DFT results

When Al<sub>2</sub>NP (space group P-4m2) is calculated with DFT (PBEsol), the V/N is 15 Å³/atom.
We ran DFT (PBEsol) on Zn<sub>4</sub>MgSeTe<sub>4</sub> (space group R3m) (4 GPa) and found that its V/N is 26 Å³/atom.